Computed values

Within r²SCAN, Cu3PaS4 in P-43m is found to have a V/N of 23 Å3/atom.
Within r²SCAN, Hg2GeF6 in R3m is found to have a formation enthalpy of -2.0 eV/atom.
Within r²SCAN, averaged at 300 K, Li2MnN2 in P-3m1 is found to have an average hole effective mass of 3.33 m₀.
LuSI in Pmmn was studied in LAK, where its calculated difference between the direct and fundamental band gaps (LAK) equals 0.00 eV.
Within HSE, La2O2BrCl in P4mm is found to have a calculated Eg^dir of 5.49 eV.
NaCdSb in Pnma was studied in HSE, where its calculated VBM–CBM gap equals 0.6 eV.
Within r²SCAN, CuAsP in P21/c is found to have a decomposition energy ΔEd (compound minus competing phases) of 23 meV atom⁻¹.
CaBeAl2Si in I4mm was studied in r²SCAN, where its lowest principal value of ρe-ph at 300 K from the r2SCAN functional equals 17.98 μΩ·cm, its ratio of the largest to the smallest principal resistivity calculated with r2SCAN equals 2.05, its phonon-limited resistivity at 77 K from the Ziman formula (r2SCAN) equals 2.03 μΩ·cm, its relative temperature coefficient of the electron-phonon resistivity, d(ln ρ)/dT, at 300 K equals 0.41 % per K, its Drude momentum relaxation time at T = 300 K calculated with r²SCAN equals 16.2 fs and its Drude plasma frequency calculated with r2SCAN equals 3.73 eV.
Within derived from HSE06 and from r²SCAN's bands fitted to HSE06's (with spin-orbit coupling), RbCuPdSe5 in P21/m is found to have a calculated fundamental gap including spin–orbit effects of 1.75 eV.
Fe2P-type Pt2Ge was studied in r²SCAN, where its α_sol (flat surface) equals 44 %, its −ε1/ε2 at 633 nm equals 0.00, its reflectivity at 633 nm equals 59 %, its luminous transmittance in daylight (10 nm film) equals 16 % and its reflectance difference between polarizations at 633 nm equals 8 points.
VH2BO5 in P-1 was studied in r²SCAN, where its formation enthalpy equals -2.0 eV/atom.
Within r²SCAN, Nb6AuAl in Pm-3 (remark: the magnetic order is undecided) is found to have a net magnetic moment μ of 0.2 μB/atom.